Calculations on a neutral Cu vacancy in CaCu4Si3 in P4/mmm (32-atom cell, from the pure elements) with HSE06 (remark: doubtful: it includes the strain energy of another functional's geometry) yield a ΔEf of 1.4 eV.
With PBEsol, we obtain for a neutral Al-on-Cu antisite defect (Al_Cu) (site 2 of 3) in TaNbCu2Al2 in Amm2, No. 38 (36-atom cell, from the pure elements) a ΔEf of 0.1 eV.
Calculations on a neutral F vacancy (V_F) (7-fold site) in SrAg6F8 in R-3, No. 148 (30-atom cell, from the pure elements) with HSE06 (remark: doubtful: it includes the strain energy of another functional's geometry) yield a ΔEf of 2.5 eV.
Calculations on a neutral Al vacancy in LaYGa2Al2 in P-3m1 (24-atom cell, from the pure elements) with OFR2 (remark: doubtful: it includes the strain energy of another functional's geometry) yield a ΔEf of 1.8 eV.
Calculations on a neutral H interstitial in Mo12Ir2PtAl in Pmm2 (32-atom cell, from the pure elements) with r2SCAN+SOC (remark: doubtful: it includes the strain energy of another functional's geometry) yield a ΔEf of 0.4 eV.
With r²SCAN, we obtain for a neutral Au-on-Zn antisite defect (Au_Zn) (site 3 of 3) in Ba2PdAu3Zn4 in P-4m2, No. 115 (30-atom cell, from the pure elements) a ΔEf of -0.1 eV.
Calculations on a neutral Ag-on-Al antisite defect (Ag_Al) (next to 3 Ag and 9 Al) in Ag3Al5 in P2/m, No. 10 (32-atom cell, Ag-rich) with PBEsol yield a ΔEf of -0.1 eV.
Calculations on a neutral H vacancy (V_H) in Ba8Sb4OH2 in I4/mmm, No. 139 (30-atom cell, from the pure elements) with optB86b-vdW (remark: doubtful: it includes the strain energy of another functional's geometry) yield a ΔEf of 1.1 eV.
With r²SCAN, we obtain for a neutral Fe vacancy (V_Fe) (site 1 of 3) in Fe5NiB6 in Amm2, No. 38 (36-atom cell, from the pure elements) (remark: doubtful: it includes the strain energy of another functional's geometry) a ΔEf of 1.4 eV.
With SOGGA, we obtain for a neutral Pt vacancy (site 2 of 3) in Ca2Pt4ZnSi3 in P-4m2 (40-atom cell, from the pure elements) (remark: doubtful: it includes the strain energy of another functional's geometry) a ΔEf of 1.9 eV.
With HSE06, we obtain for the neutral H interstitial (H_i) in michenerite (PdBiTe) (24-atom cell, from the pure elements) (remark: doubtful: it includes the strain energy of another functional's geometry) a ΔEf of 0.6 eV.
With optPBE-vdW, we obtain for a neutral Ga vacancy (V_Ga) (site 1 of 4) in Ga4Al2P5As in P3m1, No. 156 (36-atom cell, from the pure elements) (remark: doubtful) a ΔEf of 4.1 eV.
With r2SCAN+D3(BJ), we obtain for a neutral Si vacancy (V_Si) in silicon phosphide (SiP) in P-3m1, No. 164 (36-atom cell, P-rich) a ΔEf of 2.4 eV.
With PBEsol, we obtain for a neutral Co-on-Fe antisite defect (Co_Fe) in FeCo2Ga in P4/mmm, No. 123 (32-atom cell, from the pure elements) a ΔEf of 0.5 eV.
Calculations on a neutral Sc vacancy (site 3 of 3) in ScAlN2 in Cm (36-atom cell, from the pure elements) with PET-MAD-S 1.6 (machine-learned potential) yield a ΔEf of 8.8 eV.
With PBEsol, we obtain for the neutral Cu interstitial (Cu_i) in Ga6SbAs5 in P31m, No. 157 (36-atom cell, from the pure elements) (remark: doubtful) a ΔEf of 1.6 eV.